formula & symmetry & system & observed & method & remark & result \\
\hline
ordered HgSe$_{0.125}$Te$_{0.875}$ & P$\bar{4}$2m & - & - & N12 & - & volume 34.6 Å^3/atom \\
CuGePTe & R3m & - & - & PBEsol & - & volume 22.9 Å^3/atom \\
CsAuMgTe2 & Cmme & - & - & HSE06 & - & softest optical mode frequency at q = 0 (negative if unstable) 16.64 1/cm \\
chalcopyrite silver gallium telluride & - & - & formation enthalpy -140.2 kJ/mol, or -0.3633 eV/atom & HSE06 & - & heat of formation -0.40 eV/atom \\
CaAuMnSi$_{2}$ & I$\bar{4}$m2 & - & - & HSE06 & - & calculated VBM–CBM gap 0.00 eV \\
Cs$_{3}$KH$_{4}$S$_{4}$ & R3m & - & - & r²SCAN & - & harmonic mean of the directional hole effective masses 1.179 mₑ; highest zone-center phonon frequency of the computed cell 2664 1/cm; mixing enthalpy with respect to R3m KHS and R3m CsHS 17.42 meV per atom \\
MgK$_{2}$ZnH$_{4}$F$_{2}$ & I4/mmm & - & - & RPA@r2SCAN & doubtful: the cell and its end members may not have kept one structure & mixing enthalpy with respect to Fm$\bar{3}$m MgK$_{2}$ZnF$_{6}$ and Fm$\bar{3}$m MgK$_{2}$ZnH$_{6}$ 3.308 meV per atom \\
RuIr$_{2}$Ag & P3m1 & - & - & PBEsol & without LO-TO splitting & ω$_{max}$(Γ) 243 1/cm \\
Cu$_{5}$In & C2/m & -1.5% biaxial strain in the (001) plane & - & LDA & - & volume 12.2 Å^3/atom \\
Na$_{2}$GeN$_{2}$ & I4/mmm & -1.5% biaxial strain in the (100) plane & - & HSE06 & - & calculated VBM–CBM gap 1.44 eV \\
Mg3Mn3Se4Te2 & P3m1 & on the lattice of Mg3Zn3Se4Te2 & - & PBEsol & - & calculated VBM–CBM gap 0.00 eV \\
wurtzite GaAs & P63mc & - & - & PET-OMAD-S (machine-learned potential) & - & highest zone-center phonon frequency of the computed cell 256.6 1/cm \\
SnTaAsO6 & P312 & - & - & HSE06 & without LO-TO splitting & ω$_{max}$(Γ) 793 1/cm \\
SrAuAs & P-6m2 & - & - & AM05 & - & electronic density of states near the Fermi level (within about 0.2 eV) 0.248 states/eV per atom; average Fermi velocity 3.857 10⁵ m/s \\
Ba$_{2}$SrIn & P4mm & - & - & HSE06 & - & heat of formation -0.23 eV/atom \\
SnSi$_{8}$C & R3m & - & - & r2SCAN+SOC & - & heat of formation 0.29 eV/atom \\